Computed values

| crystal | symmetry | system | method | remark | hole mass (harmonic mean over directions) [m_e] |
|---|---|---|---|---|---|
| Cd6S3Se2Te | Cm | -0.5% axial strain in the [001] direction | PBE+D4 | - | 0.254 |
| ordered Ga0.75Al0.25P0.75As0.25 | Cm | - | DFT-r2SCAN | - | 0.233 |
| ordered Mg0.25Cd0.25Zn0.5S | P3m1 | - | DFT-r2SCAN | - | 0.592 |
| ZnSnO3 | R3c | +1% biaxial strain in the (0001) plane | PBE+D3(BJ) | doubtful | 3.412 |
| ScAlO3 | Cm | - | DFT-r2SCAN | doubtful | 1.621 |
| ordered SrZr0.5Ti0.5O3 | Fm-3m | ε_biax = +2% in the (111) plane | GLLB-SC | - | 1.568 |
| CdZn3Se2Te2 | P-4m2 | - | PBEsol+D3 | - | 0.153 |
| Ba3HfSn2O9 | P4/mmm | at 3 gigapascals | DFT-PBE | - | 1.579 |